Simulation summary

amorphous MoO3 with 4.1 OH per nm² (a model of molybdenum's native oxide), reaction O-H* + Ru(EtCp)2 → O-Ru(EtCp)* + EtCpH (Ru(EtCp)2 = bis(ethylcyclopentadienyl)ruthenium) at a full inhibitor layer of 3-hexyne (bound by hexyne + H* → C6H11*; 2.7 per nm²), less one molecule per cell,, 1.46 nm² cell / r2SCAN+rVV10 (remark: an unconfirmed saddle; one patch of a glass that a learned potential made) / reacting H–C bond distance at the saddle point: 1.45 angstrom / reacting Ru–O bond distance at the saddle point: 2.04 angstrom / reacting O–H bond distance at the saddle point: 1.18 angstrom / rTS(Ru–C), shortest of 5 reacting contacts: 2.26 angstrom / largest of 5 reacting Ru–C interatomic distances at the saddle point: 3.30 angstrom
amorphous HfO2 with 6.7×10¹⁴ OH/cm², reaction O-H* + GaMe3 → O-GaMe2* + CH4 (GaMe3 = trimethylgallium) at a full inhibitor layer of aniline (bound by aniline + OH* → C6H6N* + H2O; 4.2 per nm²), less one molecule per cell,, 1.19 nm² of surface per supercell / r2SCAN+rVV10 (remark: one patch of a glass that a learned potential made) / reacting H–C bond distance at the saddle point: 1.39 angstrom / reacting Ga–O bond distance at the saddle point: 2.04 angstrom / reacting O–H bond distance at the saddle point: 1.24 angstrom / reacting Ga–C bond distance at the saddle point: 2.18 angstrom
bare Ru(0001) surface, reaction [C6H5N]H* + NiCp2 → [C6H5N]Ni(C5H5)* + CpH (NiCp2 = bis(cyclopentadienyl)nickel) at a full inhibitor layer of aniline (bound by aniline → C6H6N* + ½ H2; 1.9 per nm²), less one molecule per cell,, 1.57 nm² of surface per supercell / r2SCAN+rVV10 (remark: a spectator ligand has slipped on or left its metal) / reacting H–C bond distance at the saddle point: 1.31 angstrom / reacting Ni–N bond distance at the saddle point: 1.92 angstrom / reacting N–H bond distance at the saddle point: 1.41 angstrom / rTS(Ni–C), shortest of 5 reacting contacts: 2.26 angstrom / largest of 5 reacting Ni–C interatomic distances at the saddle point: 3.57 angstrom
amorphous Al2O3 with 7.2×10¹⁴ OH/cm², reaction O-H* + ZnEt2 → O-ZnEt* + C2H6 (ZnEt2 = diethylzinc) at a full inhibitor layer of aniline (bound by aniline + OH* → C6H6N* + H2O; 4.5 per nm²), 1.11 nm² of surface per supercell / r2SCAN+rVV10 (remark: one patch of a glass that a learned potential made; the slab has a lower form) / reacting H–C bond distance at the saddle point: 1.41 angstrom / transition-state Zn-O distance of the reacting pairs, shorter of the two: 3.04 angstrom / transition-state Zn-O distance of the reacting pairs, longer of the two: 3.15 angstrom / reacting O–H bond distance at the saddle point: 1.30 angstrom / reacting Zn–C bond distance at the saddle point: 2.03 angstrom
bare (100) face of TiN, reaction [C6H5N]H* + ZnEt2 → [C6H5N]ZnEt* + C2H6 (ZnEt2 = diethylzinc) at a full inhibitor layer of aniline (bound by aniline → C6H6N* + ½ H2; 4.5 per nm²), less one molecule per cell,, 1.78 nm² of surface per supercell / r2SCAN+rVV10 / reacting H–C bond distance at the saddle point: 1.61 angstrom / reacting Zn–N bond distance at the saddle point: 2.23 angstrom / reacting N–H bond distance at the saddle point: 1.21 angstrom / reacting Zn–C bond distance at the saddle point: 2.14 angstrom
bare Mo(110) surface, reaction [C6H5N]H* + InCp → [C6H5N]In* + CpH (InCp = (cyclopentadienyl)indium) at a full inhibitor layer of aniline (bound by aniline → C6H6N* + ½ H2; 2.6 per nm²), 1.54 nm² of surface per supercell / r2SCAN+rVV10 (remark: an unconfirmed saddle) / reacting H–C bond distance at the saddle point: 1.34 angstrom / reacting In–N bond distance at the saddle point: 2.43 angstrom / reacting N–H bond distance at the saddle point: 1.46 angstrom / rTS(In–C), shortest of 5 reacting contacts: 2.83 angstrom / largest of 5 reacting In–C interatomic distances at the saddle point: 3.13 angstrom
amorphous Si2N2O slab bearing NH2 (1.7 nm⁻²), OH (3.4 nm⁻²) and NH (3.4 nm⁻²), reaction N-H* + Ru(EtCp)2 → N-Ru(EtCp)* + EtCpH (Ru(EtCp)2 = bis(ethylcyclopentadienyl)ruthenium) at a full inhibitor layer of (dimethylamino)trimethylsilane (bound by SiMe3(NMe2) + H* → SiC3H9* + C2H7N; 2.5 per nm²), less one molecule per cell,, 1.18 nm² of surface per supercell / r2SCAN+rVV10 (remark: one patch of a glass that a learned potential made; the slab has a lower form) / reacting H–C bond distance at the saddle point: 1.29 angstrom / reacting Ru–N bond distance at the saddle point: 2.12 angstrom / reacting N–H bond distance at the saddle point: 1.41 angstrom / rTS(Ru–C), shortest of 5 reacting contacts: 2.14 angstrom / largest of 5 reacting Ru–C interatomic distances at the saddle point: 3.15 angstrom
amorphous SiO2 with 4.1×10¹⁴ OH/cm², reaction O-H* + Ir(MeCp)(chd) → O-Ir(MeCp)(chd·H)* (Ir(MeCp)(chd) = (1,3-cyclohexadiene)(methylcyclopentadienyl)iridium) at a full inhibitor layer of (dimethylamino)trimethylsilane (bound by SiMe3(NMe2) + H* → SiC3H9* + C2H7N; 2.8 per nm²), less one molecule per cell,, 1.45 nm² of surface per supercell / r2SCAN+rVV10 (remark: one patch of a glass that a learned potential made; the slab has a lower form) / reacting H–C bond distance at the saddle point: 1.48 angstrom / reacting Ir–O bond distance at the saddle point: 3.69 angstrom / rTS(O–H), shortest of 3 reacting contacts: 0.99 angstrom / largest of 3 reacting O–H interatomic distances at the saddle point: 1.72 angstrom / reacting Ir–C bond distance at the saddle point: 2.27 angstrom
bare W(110) surface, reaction [C6H5N]H* + AlEt3 → [C6H5N]AlEt2* + C2H6 (AlEt3 = triethylaluminium) at a full inhibitor layer of aniline (bound by aniline → C6H6N* + ½ H2; 2.7 per nm²), 1.48 nm² of surface per supercell / r2SCAN+rVV10 / reacting H–C bond distance at the saddle point: 1.52 angstrom / reacting Al–N bond distance at the saddle point: 1.95 angstrom / reacting N–H bond distance at the saddle point: 1.34 angstrom / reacting Al–C bond distance at the saddle point: 2.17 angstrom
bare Rh(111) surface, reaction [C6H5N]H* + Ru(EtCp)2 → [C6H5N]Ru(EtCp)* + EtCpH (Ru(EtCp)2 = bis(ethylcyclopentadienyl)ruthenium) at a full inhibitor layer of aniline (bound by aniline → C6H6N* + ½ H2; 3.0 per nm²), less one molecule per cell,, 0.99 nm² of surface per supercell / r2SCAN+rVV10 (remark: an unconfirmed saddle; r2SCAN+rVV10's magnetism here may be an artefact) / reacting H–C bond distance at the saddle point: 1.20 angstrom / reacting Ru–N bond distance at the saddle point: 2.01 angstrom / reacting N–H bond distance at the saddle point: 1.57 angstrom / rTS(Ru–C), shortest of 5 reacting contacts: 2.13 angstrom / largest of 5 reacting Ru–C interatomic distances at the saddle point: 3.08 angstrom
a-Si3N4 with an areal density of 4.3 per nm² for NH2 and 4.3 per nm² for NH, reaction N-H* + Ru(tmm)(CO)3 → N-Ru(CO)3(tmm·H)* (Ru(tmm)(CO)3 = tricarbonyl(trimethylenemethane)ruthenium) at a full inhibitor layer of pinacolborane (bound by HBpin + H* → BC6H12O2* + H2; 1.7 per nm²), 1.16 nm² of surface per supercell / r2SCAN+rVV10 (remark: one patch of a glass that a learned potential made; the slab has a lower form) / reacting H–C bond distance at the saddle point: 2.16 angstrom / reacting Ru–N bond distance at the saddle point: 2.85 angstrom / reacting N–H bond distance at the saddle point: 1.02 angstrom / reacting Ru–C bond distance at the saddle point: 3.24 angstrom
Ru(0001) surface covered by disordered RuO2 with 3.8 OH/nm² (Ru native-oxide model), reaction O-H* + Ru(EtCp)2 → O-Ru(EtCp)* + EtCpH (Ru(EtCp)2 = bis(ethylcyclopentadienyl)ruthenium) at a full inhibitor layer of pyridine (bound by pyridine → pyridine*; 1.9 per nm²), less one molecule per cell,, 1.57 nm² of surface per supercell / r2SCAN+rVV10 (remark: one patch of a glass that a learned potential made) / reacting H–C bond distance at the saddle point: 1.27 angstrom / reacting Ru–O bond distance at the saddle point: 1.99 angstrom / reacting O–H bond distance at the saddle point: 1.32 angstrom / rTS(Ru–C), shortest of 5 reacting contacts: 2.28 angstrom / largest of 5 reacting Ru–C interatomic distances at the saddle point: 3.69 angstrom